DFT results

PBEsol on r²SCAN+rVV10 geometries predicts that a ferroelectric o-phase (Pca21) Hf0.5Zr0.5O2 (001) layer between two grounded N-terminated TiN (111) contacts (8 cation planes thick, ordered alloy, rock-salt TiN strained to fit the film, abrupt single-domain model, polarization counted from cubic fluorite, with 1/2 O removed for each outermost cation at its top interface) (remark: not checked against measurements; an electrode reconstructed) has a difference between the polarities in the two interfaces' mean electron barrier (polarized up minus down) of -0.72 eV and an energy difference between the polarities (polarized up minus down) of 0.19 J/m².